Computed values

With HISS, we obtain for LaAlSe2 [No. 31] a transverse wave speed cT in a polycrystalline solid of 2.713 km/s and a Debye temperature from elastic constants of 307.6 K.

With DFT-PBEsol, we obtain for LaLuV2O8 [No. 119] a transverse wave speed cT in a polycrystalline solid of 2.817 km/s and a Debye temperature from elastic constants of 393.1 K.